Computed values

BaAg2SiS3Se (#35) was studied in WC, where its E_f equals -0.97 eV/atom.

MnSnSe4 (P2/m) (spins up-up-down-down) was studied in LDA, where its calculated bandgap equals 0.00 eV.

Within HSE06+BSE, C2Cl3N (#36) (external pressure of 3 GPa) is found to have an Eb (lowest direct exciton) of 2.009 eV, a spectral position of the lowest-energy bright exciton of 4.813 eV and a 589 nm refractive index with excitonic contributions included of 1.830.

Within MACE-MPA-0 (machine-learned potential), Cu4AlGa2BS8 (#5) is found to have a mean atomic volume of 17.7 Å3/atom.

Within r2SCAN, Fe2Co7Pd3 (#8) (remark: doubtful: it relaxed to a cell whose proportions differ from the given one's by over 8%) is found to have a mean atomic volume of 12.2 Å3/atom.

Within PBEsol+DMFT, VSiC2 (R3m) is found to have a largest paramagnetic-state d-shell local moment at long times of 0.206 μB, a largest instantaneous d-shell magnetic moment of 1.698 μB and a mass enhancement factor of 1.198.

Ni2CuTi5 (Imm2) (on the lattice of Ni2CuAl5) was studied in HSE03, where its calculated bandgap equals 0.00 eV.

Pb5Si4C3 (#6) was studied in r2SCAN, where its cell parameter a equals 7.333 angstrom, its lattice constant b equals 3.934 angstrom, its cell parameter along the c axis equals 9.635 angstrom, its mass density equals 7.080 g/cc, its mean nearest-neighbor separation equals 2.106 angstrom and its lattice parameter β (conventional cell) equals 91.92 deg.

Within r2SCAN+D3(BJ), Zr2Sn2S5Se3 (#156) (external pressure of 8 GPa) is found to have a mean atomic volume of 20.6 Å3/atom.

MoWB4 (#166) (R-3m ordered phase, 14% dissimilar pairs) was studied in r2SCAN, where its cell parameter a equals 3.013 angstrom, its cell parameter along the c axis equals 41.87 angstrom, its mass density equals 9.776 g/cc and its mean nearest-neighbor separation equals 1.935 angstrom.

Within HSE06, Al4InGaP4As2 (#8) (under uniaxial strain of +3% in the [001] direction) is found to have a calculated direct gap Eg,dir of 2.323 eV.

Within HSE06, C4H7BrINTe2 (#9) (under uniaxial strain of +1% in the [001] direction) is found to have a distance from H to its farthest first-shell neighbor of 1.095 angstrom and a mean strain normal to the load axis of -0.118 %.